First-principles data

r²SCAN gives Zr₂TeSe₃Cl₄ in Cm (remark: doubtful: it includes the strain energy of another functional's geometry) an energy of mixing from ZrSe2Cl2 and ZrTe2Cl2 in the C2/m structure of -10.24 meV/atom.